First-principles data

compound & space group & system & measured & method & remark & result \\
\hline
C$_2$NTaZr$_2$(001) & I4/mmm, no. 139 & film thickness 20.5 Å & - & LDA (VWN) & - & electronic density of states near the Fermi level (within about 0.2 eV) 0.288 states/eV per atom \\
MgGe3O4 & - & sheet & - & DFT-LDA & doubtful & ionization potential (IP) 5.58 eV \\
SbBr3 & C2/m & - & SbBr3 (P212121): formation enthalpy = -260 kJ/mol (298 K) & PET-OMat-S+D3(BJ) (machine-learned potential) & - & formation energy per atom -0.89 eV/atom \\
YNbO$_4$ (yttrium orthoniobate) & P2$_1$, no. 4 & - & - & r2SCAN meta-GGA & - & bulk modulus B 142 GPa \\
molybdenum rhenium sulfide (MoReS$_4$) & P$\bar{1}$, no. 2 & sulfur-site selenium (Se$_{\mathrm{S}}$) (site 3 of 4), site fraction 1/16 & - & DFT-LDA & doubtful: it includes the strain energy of another functional's geometry & substitutional energy 0.73 eV \\
rutile germanium oxide & P4$_2$/mnm, no. 136 & neutral missing germanium atom (V$_{\mathrm{Ge}}$), O-rich case, periodic cell with 24 atoms & - & DFT (PBE) & doubtful: it includes the strain energy of another functional's geometry & defect formation energy 5.93 eV \\
Ge$_6$PbSi$_3$Sn$_2$ & Cm, no. 8 & - & - & DFT (PBEsol) & - & mean atomic volume 25.1 Å3/atom \\
GeSi$_3$Sn$_2$(100) & Imm2, no. 44 & hydrogen-terminated film, 6.1 Å thick & - & DFT (PBE) & - & ionization potential (IP) 4.58 eV \\
CGeSn$_2$ & P3m1, no. 156 & - & - & DFT-LDA & - & mean atomic volume 21.7 Å3/atom \\
gold yttrium sulfide (AuYS$_2$) & P3m1, no. 156 & (11$\bar{2}$0) facet, film thickness 8.8 Å & - & revPBE & - & EA 3.44 eV \\
B33 NiZr(001) & Cmcm, no. 63 & film thickness 10.2 Å & - & SCAN & doubtful: it includes the strain energy of another functional's geometry & surface formation energy 2.10 J/m2 \\
B27 titanium monosilicide & - & titanium-site tantalum (Ta$_{\mathrm{Ti}}$), dopant: Ta, 6.25% & - & DFT (PBE) & - & cell length a 6.528 Å; unit cell dimension b 3.654 Å; cell length c 5.012 Å; mean dopant-site bond length (CN = 7) 2.653 Å; change in cell volume per atom 0.126 % \\
scandium aluminum oxide (ScAl$_3$O$_6$) & R3, no. 146 & neutral missing oxygen atom (V$_{\mathrm{O}}$) (site 2 of 2), periodic cell with 40 atoms & - & DFT (PBE) & - & average outward displacement of the defect's nearest neighbors -0.044 Å; maximum displacement of a host atom from its unrelaxed position 0.113 Å \\
AsBa$_3$O$_{14}$PTeZn$_3$ & P3, no. 143 & - & - & DFT (PBE) & - & formation energy per atom -2.04 eV/atom \\
yttrium lutetium fluoride (YLu$_2$F$_9$) & P$\bar{3}$m1, no. 164 & neutral missing lutetium atom (V$_{\mathrm{Lu}}$), pure-element reservoirs, 36-atom supercell & - & DFT (PBEsol) & doubtful & defect formation energy 18.25 eV \\
ZrTe$_5$ (zirconium pentatelluride) & Cmcm, no. 63 & 2D slab, number of layers: 2 & - & r2SCAN meta-GGA & - & work function 4.44 eV \\
calcium palladium silicide (CaPd$_2$Si$_2$) & I4/mmm, no. 139 & - & - & DFT-LDA & - & electronic density of states near the Fermi level (within about 0.2 eV) 0.504 states/eV per atom \\
C$_3$N$_5$Zr$_8$ & Cm, no. 8 & - & - & r2SCAN meta-GGA & - & electronic density of states near the Fermi level (within about 0.4 eV) 0.257 states/eV per atom \\
wurtzite indium mononitride(11$\bar{2}$0) & P6$_3$mc, no. 186 & film thickness 7.1 Å & - & LAK & doubtful: it includes the strain energy of another functional's geometry & surface formation energy 1.48 J/m2 \\
2H-cadmium diiodide & P$\bar{3}$m1, no. 164 & 2D slab, 1 ML & - & PBE+D3(BJ) & - & average nearest-neighbor distance ⟨d$_{NN}$⟩ 3.004 Å; thickness t measured between outermost atomic centres 3.477 Å; cell length a 4.244 Å \\
Mo4Se3Te5 & Pm & Ta substituting for Mo (site 3 of 4), 1 in 8 & - & r2SCAN meta-GGA & - & electronic density of states near the Fermi level (within about 0.4 eV) 0.356 states/eV per atom \\
AsBaFe$_2$P & I4mm, no. 107 & - & - & SevenNet-l3i5 (machine-learned potential) & - & bulk modulus B 74 GPa \\
CNZr$_3$ & R3c, no. 161 & - & - & SCAN & - & electronic density of states near the Fermi level (within about 0.4 eV) 0.588 states/eV per atom \\
MoS$_5$Se$_3$W$_3$ & Cm, no. 8 & selenium-site arsenic (As$_{\mathrm{Se}}$) (site 1 of 3), site fraction 1/6 & - & PBE+D3(BJ) & - & substitutional energy 1.46 eV \\
indium gallium aluminum arsenide (In$_2$Ga$_2$AlAs$_5$) & Cm, no. 8 & indium-site cadmium (Cd$_{\mathrm{In}}$) (site 1 of 2), site fraction 1/6 & - & DFT (PBEsol) & - & computed HOMO-LUMO energy gap ΔE$_{HL}$ 0.000 eV \\
TiCuAl3 & P3m1 & (11-20) surface, 8.3 Å film & - & DFT (PBE) & - & electronic density of states near the Fermi level (within about 0.2 eV) 0.772 states/eV per atom \\
magnesium zinc sulfide (MgZn$_2$S$_3$) & R3m, no. 160 & zinc-site indium (In$_{\mathrm{Zn}}$) (site 3 of 4), site fraction 1/16 & - & DFT (PBE) & doubtful: the moment doesn't fit the electron count, so bands are partly filled on this k-mesh & computed largest eigenvalue gap in the neighborhood of the Fermi level 1.739 eV; computed HOMO-LUMO energy gap ΔE$_{HL}$ 0.000 eV \\
lithium barium calcium hydride (Li$_2$BaCaH$_6$) & Fm$\bar{3}$m, no. 225 & - & - & DFT-LDA & - & mean atomic volume 10.4 Å3/atom \\
FeSi-type cobalt monosilicide & - & silicon-site indium (In$_{\mathrm{Si}}$), site fraction 1/16 & - & DFT (PBEsol) & - & substitutional energy 2.79 eV \\
ScIn4AlN6 & Pm & - & - & DFT (PBEsol) & - & enthalpy of mixing ΔH$_{mix}$ from the P2/m end members Sc$_5$AlN$_6$ and In$_5$AlN$_6$ 24.50 meV per atom \\
Ti5C2N3 & C2/m & (100) surface, 4.4 Å film & - & DFT (PBE) & - & computed band gap E$_g$ 0.00 eV \\
rock-salt PbTe & Fm-3m & Sb substituting for Pb, 25% Sb & - & HSE06 hybrid DFT & doubtful & total magnetic moment per cell 0.249 μ_B; highest spin moment of any atom 0.103 μ_B \\